DFT-r2SCAN run on 2H-MoS2 (P6_3/mmc, no. 194), C_S-P_S, 2H polytype, at the measured lattice, charge -1, C3v symmetry, atom: the defect's P, with 1 C and 3 Mo as neighbours finished: on-site force constant (stiffest axis, with all other atoms held) = 13.1 eV/Å², on-site force constant (middle axis, with all other atoms held) = 12.4 eV/Å², on-site force constant (softest axis, with all other atoms held) = 12.2 eV/Å²
PBE0-D3(BJ)/SMD//B3LYP-D4 run on the aqueous cleavage of the Zn-Te bond of Zn(OH)(H2O)2-TeH (a cluster model of ZnTe) by acid hydrolysis with H3O⁺, 3 further explicit waters, etchant at 1 mol/L, hydrolysis (remark: this method missed its lab check; the change with temperature is unreliable; the metal has fewer neighbors than in many solids, so may react far more easily than its film; the metal may hold too few waters; ωB97M-V's barriers on metals are below measured ones) finished: log10 of the Eyring rate per bond in s⁻¹ (80 °C, 1 mol/L of etchant) = 5.5, log10 of the Eyring rate per bond in s⁻¹ (160 °C, 1 mol/L of etchant) = 7.0
DFT-r2SCAN run on Ga-Zn-O in the amorphous phase (Ga:Zn at. ratio 2:1), Zn atom (bonded to 4 O at 1.90 to 2.03 Å), pristine, quenched model 7 (remark: such values missed their lab check; a learned potential made the glass) finished: quadrupole coupling C_Q of ⁶⁷Zn = 24.5 MHz, field-gradient asymmetry η = 0.66
binary-encounter-Bethe (BEB) theory on G0W0 levels//ωB97X-D3(BJ) run on gaseous NClBr2, name: dibromochloroamine (remark: not checked against measurements) finished: electron energy at the peak of the ionization cross section = 66 eV
r2SCAN+rVV10 run on fluorinated monoclinic ZrO2(-111), with 18.0 F per nm², band of the antisymmetric Zr-F stretch of F bonded to three Zr (mixed with the Zr-F stretch of F bonded to two Zr; one mode per cell), supercell cross-section 1.3 nm² (remark: not checked against measurements) finished: infrared intensity (per cell, field normal to the surface) = 4.8 km/mol
HSE06-D3(BJ)//r2SCAN+rVV10 run on HfF4(100), ligand transfer F* + SiCl4 → Cl* + SiFCl3, which hands Cl to a top Hf atom (originally bonded to 6 F; already with 2 Cl in place of as many F), 1.52 nm² cell (remark: r2SCAN+rVV10 missed its lab check on barriers; other bonds change too) finished: reverse barrier (from the adsorbed products) = 1.39 eV
rev-vdW-DF2 run on C6H8 (1,3-cyclohexadiene) adsorbed on Rh(111) precovered by 3.0 CH2CHCH2 per nm², 1.01 nm² cell, chd: 1,3-cyclohexadiene (remark: the layer rearranges into a higher form than its reference, and a lower one may exist) finished: net Bader charge on the adsorbate = -0.25 e, work function change on adsorption = -0.23 eV, highest harmonic wavenumber of the adsorbate = 3061 cm-1
B3LYP-D4/C-PCM run on sixth transition state in the aqueous cleavage of the Ge-O bond of Ge(OH)F2-OGe(OH)3 (a cluster model of GeO2) by HF2⁻, 3 further explicit waters, etchant at 1 mol/L, associative path; at this point: Ge-O breaks finished: Ge-O distance (bond to the leaving group) = 3.138 Å, magnitude of the imaginary frequency = 41 cm-1
a mean-field microkinetic model on RPBE//rev-vdW-DF2 (worse than guessing on published processes) run on thermal Ir ALD recipe on Ir(211) with an Ir(C5H5)(COD) dose, then a dose of O3, then one of H2, doses: 10 Pa for 2 s then 100 Pa for 10 s then 100 Pa for 10 s, with 5 s purges, cod: 1,5-cyclooctadiene (remark: this model missed its lab check; every site acts as a step edge in the model; the precursor already loosens a ligand as it lands; the model has no sink for the precursor's carbon, so any that stays limits growth; etching; that may be false, as this functional puts deposition too far uphill; etching may be this functional's error) finished: net Ir growth per cycle (100 °C) = -6.6e+06 atoms/nm², net Ir growth per cycle (200 °C) = -5.8e+06 atoms/nm², net Ir growth per cycle (300 °C) = -5.3e+06 atoms/nm², net Ir growth per cycle (400 °C) = -4.9e+06 atoms/nm²
rev-vdW-DF2 run on scission of Al(C2H5)(CH3O)* into Al(CH3O)* and C2H5* on Al-terminated ZrAl3 (110) in the D0₂₃ (ZrAl3-type) structure (remark: this method missed its lab check) finished: activation barrier from the adsorbed reactant = 0.86 eV
LDA on r2SCAN+rVV10 geometries run on vacuum-separated HfO2 (001) slab containing 6 cation planes and constructed from the non-centrosymmetric orthorhombic structure (space group Pca2_1), polar c axis, 2 H2O adsorbed on each surface per 26 Å² cell, surfaces labeled by the as-cut polarization (remark: not checked against measurements; the film left that phase as it relaxed, and what it became depends on the search) finished: excess energy per surface area (mean of both faces, relative to the crystal and free H2O at 0 K) = -0.605 J/m², energy relative to the bulk monoclinic (P21/c) phase and free H2O at 0 K = -116.2 meV per cation
r2SCAN+rVV10 run on Pt(111)/Pca2_1-Hf0.5Zr0.5O2(111)/Pt(111) junction in short circuit, 6 cation planes thick, ordered alloy, fcc Pt strained to fit the film, abrupt single-domain model, polarization counted from cubic fluorite, with Y in place of all the outermost cations and 1/2 O removed for each outermost cation at its top interface, polarized toward the top interface, planes counted from the interface that the polarization points away from (remark: not checked against measurements; an electrode reconstructed) finished: density of states at the Fermi level in cation plane 1 = 0.030 per eV per cation, density of states at the Fermi level in cation plane 2 = 0.0020 per eV per cation, density of states at the Fermi level in cation plane 3 = 0.00011 per eV per cation, density of states at the Fermi level in cation plane 4 = 8e-05 per eV per cation, density of states at the Fermi level in cation plane 5 = 0.0018 per eV per cation, density of states at the Fermi level in cation plane 6 = 0.053 per eV per cation